Calculated properties

optB88-vdW predicts that orthorhombic V13Pd3 in Amm2 has an average DOS within approximately ±0.4 eV of the Fermi level of 1.056 states/eV per atom.

DFT-LDA gives Bi substituting for Ni in V3Ni in Pm-3n (1 in 8) an average DOS within approximately ±0.4 eV of the Fermi level of 1.339 states/eV per atom.

r2SCAN meta-GGA predicts that the point defect Co(Ni) in tetragonal Pt2Ni2GeSi in P4mm (1 in 8) has an average DOS within approximately ±0.4 eV of the Fermi level of 0.221 states/eV per atom.

r2SCAN+rVV10 gives the point defect Ca(Cr) in Cr2GaC MAX phase in P63/mmc (1 in 16) an average DOS within approximately ±0.4 eV of the Fermi level of 0.637 states/eV per atom, a spin polarisation of the electronic states near the Fermi level of 50.01 %, a net spin magnetization integrated over the cell of 28.16 μ_B and a largest on-site spin moment of 2.168 μ_B.